Simulation summary

| Formula | Space group | Theory | Shear elastic modulus [GPa] | E [GPa] |
|---|---|---|---|---|
| Rh4 Ru1 | No. 87 | r2SCAN | 177 | 443 |
| Cd1 N2 W1 | No. 186 | r²SCAN+rVV10 | 96 | 250 |
| O10 Sn1 Ti4 | No. 2 | r2SCAN | 103 | 264 |
| N2 Na1 Ta1 | No. 166 | r2SCAN | 107 | 258 |